DFT results

Q: What does r2SCAN give for CsLi2AsO4 (I-42m, tetragonal)?
A: The CBM effective mass is 0.50 m0.

Task: estimate the PBEsol+DMFT result for MnFeGe2 (P4/mmm) (P4/mmm order with 33% unlike pairs).
Answer: largest lasting magnetic moment of any d shell in the paramagnetic regime 0.694 Bohr magnetons, largest instantaneous d-electron local moment 2.029 Bohr magnetons and m*/m_band 1.649

Q: What does r2SCAN give for Al4SnSe8 (R3m, rhombohedral)?
A: The calculated density is 4.771 g/cm3, the average nearest-neighbour interatomic distance is 2.478 Å, the a is 7.472 Å, the unit-cell parameter c is 18.54 Å and the average first-shell bond length around the Al site is 2.563 Å.

Task: estimate the PET-OMat-S (machine-learned potential) result for MnFe2Si (P42/mmc).
Answer: energy relative to the Fm-3m ordering 87.70 meV/atom

Q: What does PBEsol give for Ti6CrOsRu4 (Immm)?
A: The ΔE_f is -0.63 eV/atom.

Q: What does HSE12s give for MnFePtCo (Imm2, orthorhombic) (remark: doubtful: it relaxed to a cell whose proportions differ from the given one's by over 8%)?
A: The volume is 14.7 A^3/atom.

Q: What does r2SCAN give for Y2Zn2Cu (C2/m, monoclinic) (on the lattice of La2Zn2Cu)?
A: The bulk elastic modulus is 38 GPa.

Q: What does PBEsol give for ZrPt6Al (P4/mmm, tetragonal) (remark: without LO-TO splitting)?
A: The highest optical phonon frequency at Γ is 252 cm-1.